Calculated properties

(0001) face of beta-Si3N4 carrying 6.0 NH2 sites and 6.0 NH sites per nm², band of the torsion of NH2 bonded to Hf (2 modes per cell) at the reacting site after the step N-H* + N-Hf(NH2)3* → (N)2Hf(NH2)2* + NH3 (earlier: HfCl4 binds at N-H and loses Cl as HCl, then NH3 replaces the grafted group's Cl with NH2, releasing HCl (three times)), 1.5 nm² cell by r2SCAN+rVV10 (remark: such values missed their lab check in r2SCAN+rVV10; the product may have lower forms; less sure, as it couples to atoms that were held) -> harmonic wavenumber of the band's lowest mode 390 cm-1, harmonic wavenumber of the band's highest mode 422 cm-1